Computed values

compound, space group, functional, result
EuInCl3, No. 63, r2SCAN+rVV10, shear modulus G 9 GPa; Young's modulus 24 GPa
Ni4Zn3Ga, No. 139, GGA-PBEsol, cell volume per atom 11.6 Å³ per atom
AgCu2NbTe4(100) surface, No. 111, r²SCAN, γ_surf 0.38 J m-2
RhIr(CN)4, No. 87, r2SCAN+rVV10, cell volume per atom 14.4 Å³ per atom